First-principles data

crystal & space group & system & method & remark & result \\
\hline
HfO2/SiO2 on Si0.5Ge0.5(001) strained to Si & - & Si atom (bonded to 3 Si at 2.33 to 2.39 Å and 1 Ge at 2.40 Å; 1.7 Å into the Si0.5Ge0.5 from the Si0.5Ge0.5/SiO2 interface at the channel's lower face) in a stack & HSE06 ΔSCF & atoms' shifts narrowly missed their lab check; one small model of the interface; the alloy is an ordered stand-in; the frozen core made Si's shifts 12% too large in test molecules & core-level Si 2p binding-energy shift (relative to the mean line inside the Si0.5Ge0.5) -0.12 eV \\
amorphous InGaZnO$_{4}$ quenched at 270 K/ps & - & O atom (bonded to 1 In, 1 Ga and 2 Zn at 1.93 to 2.20 Å), defect-free, quenched sample 7 & DFT-r2SCAN & such values missed their lab check; a learned potential made the glass & quadrupole coupling C_Q of ¹⁷O 4.31 MHz; field-gradient asymmetry η 0.64 \\
dissociative electron capture by gaseous SiCl$_{2}$(AsH$_{3}$) to form the SiCl$_{2}$⁻ anion and neutral AsH$_{3}$ & - & - & r2SCAN-D4//ωB97X-D3(BJ) & not checked against measurements & thermochemical threshold energy at 0 K -1.09 eV \\
amorphous In-Ga-O with In:Ga = 3:1 & - & O atom (bonded to 2 In and 1 Ga; 2.27 Å from the defect) at an O vacancy (charge 0; the missing O was bonded to 3 In and 1 Ga; nearest metals Ga at 1.5 Å, In at 1.8 Å, In at 2.4 Å, In at 3.3 Å and Ga at 3.3 Å) & HSE06 on r2SCAN geometries & such values missed their lab check; a learned potential made the glass & quadrupole coupling C_Q of ¹⁷O 6.01 MHz \\
(OH + H)/Si(100)-(2×1) with one pair on every dimer and all pairs oriented alike along the row & - & band of the bend of OH bonded to Si (one mode per cell) at the reacting site after the step O-H* + MoO2Cl2 → O-MoO2Cl* + HCl, 1.2 nm² cell & r2SCAN+rVV10 & not checked against measurements; this method's intensities are noisy on Si and Ge, and weak ones by twofold or more; the product may have lower forms & infrared intensity (per cell, field normal to the surface) 98 km/mol \\
gaseous Zr(OMe)4(CO) & - & name: carbonyltetramethoxozirconium & ωB97M-V//ωB97X-D3(BJ) & not checked against measurements & vertical ionization energy 9.56 eV; adiabatic ionization energy 8.60 eV; adiabatic electron affinity 0.34 eV; anion vertical detachment energy 1.66 eV \\
(0001) surface of β-Si$_{3}$N$_{4}$ bearing 6.0 NH$_{2}$ and 6.0 NH per square nanometer & - & band of the C-H stretch of CH bonded to two C and Hf (8 modes per cell) at the reacting site after the step N-H* + Hf(MeCp)2Me(OMe) → N-Hf(MeCp)2(OMe)* + CH4, 1.5 nm² cell & rev-vdW-DF2 & not checked against measurements; the product may have lower forms & infrared intensity (per cell, field normal to the surface) 5.0 km/mol \\
SiO$_{2}$ on strained Si$_{0.75}$Ge$_{0.25}$(110), lattice-matched in-plane to Si & - & Si dangling bond (backed by three Si, a centre of the Pb family) near the interface, 0.7 Å into the Si0.75Ge0.25 from interface 2, total charge +1, reaction: Si-H + H in a bond of the channel → bare Si + H2 & HSE06 + transition-state theory with a kT/h prefactor & one path at one site in one model; the H2 is bound to the site; an end point may not be fully relaxed; this method missed its lab check & log10 of the zero-point-corrected forward rate per second (at 125 °C) 2.8; log10 of the zero-point-corrected forward rate per second (at 400 °C) 7.2; log10 of the zero-point-corrected reverse rate per second (at 125 °C) 5.0; log10 of the zero-point-corrected reverse rate per second (at 400 °C) 8.5 \\
the reaction SiF3I* → SiF2I* + F* on Si-terminated tetragonal WSi2(112) & - & - & harmonic transition-state theory on RPBE//rev-vdW-DF2 & the reactant is unbound in this method, so this means little & log10 of the forward rate constant in s⁻¹ (200 °C) 0.1; log10 of the forward rate constant in s⁻¹ (300 °C) 2.2; log10 of the forward rate constant in s⁻¹ (400 °C) 3.7 \\
bare W(110) surface & - & reaction 2 SiC4H11O3* → SiC4H10O3* + C4H10 + SiH2O3* at a full inhibitor layer of butyltrihydroxysilane (bound by Si(nBu)(OH)3 → SiC4H11O3* + ½ H2; 5.4 per nm²), 1.48 nm² cell & transition-state theory on rev-vdW-DF2//r2SCAN+rVV10 & r2SCAN+rVV10 missed its lab check on layers' densities and losses; other bonds change too; the products may lie far above their lowest places & log10 of the net rate per site in s⁻¹, ignoring competing reactions (150 °C) -11.4; log10 of the net rate per site in s⁻¹, ignoring competing reactions (250 °C) -6.6; log10 of the net rate per site in s⁻¹, ignoring competing reactions (350 °C) -3.3; log10 of the net rate per site in s⁻¹, ignoring competing reactions (450 °C) -0.9 \\
oxidation of the Ga–As bond in the GaAs cluster model Ga(OH)$_{2}$(H$_{2}$O)-AsH$_{2}$ by H$_{2}$O$_{2}$ in aqueous solution & - & 2 further explicit waters, etchant at 1 mol/L, multistep oxidation & ωB97M-V/SMD//B3LYP-D4 & this method missed its lab check; the change with temperature is unreliable; B3LYP-D4 and ωB97M-V disagree, so the saddle may be misplaced; probably too high, as this functional overestimates saddles with a long O-O bond; the metal has fewer neighbors than in many solids, so may react far more easily than its film; the metal may hold too few waters; ωB97M-V's barriers on metals are below measured ones & Gibbs energy barrier at 80 °C (largest rise from the reactants or any minimum reached first) 120.6 kJ/mol; log10 of the Eyring rate per bond in s⁻¹ (80 °C, 1 mol/L of etchant) -5.0 \\
acetylacetone (enol) adsorbed on hydroxylated monoclinic HfO2(-111), with 2.3 terminal OH and 2.3 bridging OH per nm² & - & coverage 0.76 per nm², intact & RPBE-D3//r2SCAN+rVV10 & not checked against measurements; at best metastable, as a reacted form is lower in r2SCAN+rVV10; a bond of the surface opens & adsorption energy (negative if bound) -0.76 eV \\
reaction RuCp2(g) + Al(C2H5)3(g) → RuAl(s) + 2 CpH(g) + 3 C2H4(g) + 1/2 H2(g) & - & - & ωB97M-V with measured sublimation enthalpies and rev-vdW-DF2's formation energy of the solid & this method missed its lab check & reaction enthalpy at 298 K 1.41 eV \\
aqueous conversion of [Fe(OH)3(H2O)3] (octahedral, sextet) to [Fe(OH)3(H2O)2] (trigonal bipyramidal, sextet) & - & balanced by liquid water & ωB97M-V/SMD//B3LYP-D4 with 12 explicit outer waters and a learned potential's vibrations & not checked against measurements; unsure by about 10 kJ/mol & standard Gibbs energy change at 25 °C 0.0 kJ/mol \\
amorphous oxide with a metal composition of In:Ga:Zn = 5:1:6 & - & O atom (bonded to 1 In, 1 Ga and 1 Zn at 1.82 to 2.12 Å), defect-free, quenched sample 4 & LAK on r2SCAN geometries & such values missed their lab check; a learned potential made the glass & quadrupole coupling C_Q of ¹⁷O 4.47 MHz \\
Ti-terminated rock-salt TiN(111) / C11b MoSi2(110) junction & - & listed from the bottom up, matched at 7:3 surface cells, strained by up to 0.6%, each crystal's close-packed rows turned from the last one's by 19° & DFT-r2SCAN & an idealized interface & net Bader charge per area of the lower TiN 6.2 e/nm²; net Bader charge per area of the upper MoSi2 -6.2 e/nm² \\
Ge-doped GaN (P63mc, 1.39% of Ga sites substituted, 6.1×10²⁰ cm⁻³) & - & periodic array of neutral dopants, at the undoped r2SCAN lattice & DFT-r2SCAN & not checked against measurements & mean linear lattice strain if the cell were freed 0.088 %; lattice strain along c if the cell were freed 0.145 %; lattice strain perpendicular to c if the cell were freed 0.060 %; linear lattice strain per dopant density 1.45 Å³; computed change in the band gap from the dopants' lattice strain alone -0.021 eV \\
B-precovered Mo(110) (23.2 B per nm²) with adsorbed MoBr$_{2}$ & - & 1.12 nm² cell & rev-vdW-DF2 & this method missed its lab check on clean surfaces & formation energy (against Mo(s), HBr(g) and H2(g)) -3.76 eV; change in adsorption energy from the clean surface (positive if weaker) -0.54 eV \\
bond scission in adsorbed CHCCHC to give 2 CHC* on Ru(10$\bar{1}$1) & - & - & harmonic transition-state theory on r2SCAN+rVV10//rev-vdW-DF2 & the same calculation in rev-vdW-DF2 missed its lab check on barriers & log10 of the forward rate constant in s⁻¹ (200 °C) 4.5; log10 of the forward rate constant in s⁻¹ (300 °C) 6.1; log10 of the forward rate constant in s⁻¹ (400 °C) 7.3; log10 of the backward rate constant in s⁻¹ (300 °C, per site at unit coverages) 1.4 \\
the gas-phase abstraction Al(CH3CH(CH3)O)(CH3)2 + OH → Al(CH3CH(CH2)O)(CH3)2 + H2O & - & - & transition-state theory with Eckart tunneling on ωB97M-V//ωB97X-D3(BJ) & in ωB97M-V at 300 °C it's limited by collisions, so only an upper bound; overstated, as the saddle lies below the reactants; the pair may be trapped as a complex & log10 of the reaction probability per collision (100 °C, high-pressure limit) 0.0; log10 of the reaction probability per collision (200 °C, high-pressure limit) 0.0; log10 of the reaction probability per collision (300 °C, high-pressure limit) -0.1; log10 of the reaction probability per collision (400 °C, high-pressure limit) -0.3 \\
gas-phase ligand exchange Cu(acac)2 + AlH(CH3)2 → CuH(acac) + Al(acac)(CH3)2 & - & acac: acetylacetonate & transition-state theory with Eckart tunneling on ωB97M-V//ωB97X-D3(BJ) & not checked against measurements; in ωB97M-V at 300 °C it's limited by collisions, so only an upper bound; overstated, as the saddle lies below the reactants & log10 of the reaction probability per collision (100 °C, high-pressure limit) 0.0; log10 of the reaction probability per collision (200 °C, high-pressure limit) 0.0; log10 of the reaction probability per collision (300 °C, high-pressure limit) 0.0; log10 of the reaction probability per collision (400 °C, high-pressure limit) 0.0 \\
Ni$_{2}$Si & Pnma & Si self-interstitial & DFT-r2SCAN & not checked against measurements; its lowest form is Si on Ni's site plus Ni interstitial & migration volume (along b) 2.5 Å³; Vineyard attempt frequency (along b) 3.3 THz; magnitude of the saddle's imaginary frequency (along b) 2.1 THz \\
gas-phase reaction Mn(nacnac)2 → Mn(nacnac) + nacnac & - & nacnac: N,N'-dimethyl-2,4-pentanediiminato & a collision-limit estimate on r2SCAN-D4//PBE0-D3(BJ) & not checked against measurements & log10 of an upper bound on the high-pressure rate constant in s⁻¹ (200 °C) -22.1; log10 of an upper bound on the high-pressure rate constant in s⁻¹ (300 °C) -14.6; log10 of an upper bound on the high-pressure rate constant in s⁻¹ (400 °C) -9.4 \\
cubic CdS & F$\bar{4}$3m & C substitutional on S, in the growth that favours it most, with chemical potentials relative to the elements of 0 eV for C and -1.61 eV for S & r2SCAN with HSE06 band edges & not checked against measurements & formation energy with Fermi level at valence band top (charge 0) 4.97 eV; formation energy with Fermi level at valence band top (charge -1) 6.12 eV; formation energy with Fermi level at valence band top (charge -2) 8.18 eV; formation energy with Fermi level in mid gap 4.97 eV \\
single H$_{2}$ molecule in an interstitial position in amorphous 1:2 In-Zn oxide & - & mean over sites beside voids & DFT-HSE06 & a learned potential made the glass; not checked against measurements & lowest single-hop barrier (charge 0, from H2 to one H on metal and a hydroxyl) 0.40 eV; lowest single-hop barrier (charge 0, H2 moves to another place) 1.12 eV \\
one Br atom on suspended graphene with a hexagonal hexavacancy whose 6 edge carbons are substituted with O & - & at the transition state for passing through & r2SCAN+rVV10 & - & distance from the sheet's mid-plane 0.00 Å; Bader charge of Br -0.08 e; magnetic moment in the PAW sphere of Br 0.61 μB; shortest distance from the guest Br to the sheet's O 2.84 Å; largest displacement of an atom of the sheet 0.04 Å; deformation energy of the sheet 0.04 eV \\
aqueous conversion of [Ce(C6H5O2)(H2O)7]²⁺ (capped square antiprismatic, doublet, ligand bound by 1 phenolic O and 1 phenolic OH, protonated at coordinated phenolic O) to [Ce(C6H5O2)(H2O)6]²⁺ (square antiprismatic, doublet, ligand bound by 1 phenolic O and 1 phenolic OH, protonated at coordinated phenolic O) & - & balanced by liquid water; ligand, in any protonation state: catecholate & r2SCAN-D4/SMD//B3LYP-D4 with no outer waters & not checked against measurements; Ce's f orbital was held fixed, which can move it by several kJ/mol & standard Gibbs energy change at 25 °C -3.0 kJ/mol \\
zinc-blende BAs & - & Hf substitutional on B, charge +1, Hf relaxed off the site, no free-carrier scattering & HSE06 (partly with r2SCAN force constants) + T-matrix and Boltzmann transport & the same calculation in r2SCAN missed its lab check on dopants that give free carriers; rough, as it's largely extrapolated to long waves; from a small supercell, whose images affect the defect strongly & lattice thermal conductivity at 300 K (1e21 defects/cm³) 26.3 W/(m K) \\
cyclo[CH$_{2}$CH$_{2}$CH$_{2}$CH$_{2}$CH$_{2}$CH$_{2}$]/MoSi$_{2}$(10$\bar{1}$1) (hexagonal, Si termination) & - & - & r2SCAN+rVV10//rev-vdW-DF2 & the same calculation in rev-vdW-DF2 missed its lab check & adsorption energy (negative if bound) -0.47 eV; formation energy (against CH4(g) and H2(g)) 3.87 eV \\
polar orthorhombic ZrO$_{2}$ (space group 29) with cation-site Sr at 3.12% and compensating O vacancies on 1.56% of the O sublattice & - & (111) film at +1% biaxial strain, one quasi-random Zr31SrO63 cell, uniform polarization reversal through the tetragonal structure & r2SCAN+rVV10 & not checked against measurements & switching barrier 30.3 meV per formula unit; energy of the reversed state relative to the start, with the dopants left in place 20.9 meV per formula unit; spontaneous polarization (half the charge switched along c) 45.6 μC/cm²; spontaneous polarization (normal to the film) 26.2 μC/cm² \\
c-BP & - & Al interstitial, charge +3, no free-carrier scattering, 1e20 defects/cm³, 300 K, relaxation-time approximation & HSE06 (partly with r2SCAN force constants) + T-matrix and Boltzmann transport & the same calculation in r2SCAN missed its lab check on dopants that give free carriers; from a small supercell, whose images affect the defect strongly & phonon frequency (below which 50% of the heat is carried) 3.8 THz; phonon mean free path (below which 50% of the heat is carried) 910 nm \\
SF$_{4}$ on the (101) face of low-cristobalite SiO$_{2}$ bearing 4.9 single silanol groups per nm² & - & coverage 0.61 per nm², intact & rev-vdW-DF2//r2SCAN+rVV10 & the same calculation in r2SCAN+rVV10 missed its lab check & adsorption energy (negative if bound) -0.47 eV \\